Calculated properties

At the DFT (r2SCAN) level, Co₂AlGa₂ (P3̄m1, No. 164) shows a mean density of states in a window of roughly ±0.2 eV centred on E_F of 0.771 states/eV per atom, a Drude ħω_p (rms average over x, y and z) of 4.869 eV, a free-carrier plasma energy in the ab plane of 4.965 eV, an intraband plasma energy for polarisation parallel to the c axis of 4.671 eV, a direction-averaged resistivity scaling figure of merit (ρ_0λ) of 8.436 10⁻¹⁶ Ω m² and a ρλ figure of merit for basal-plane transport of 8.042 10⁻¹⁶ Ω m².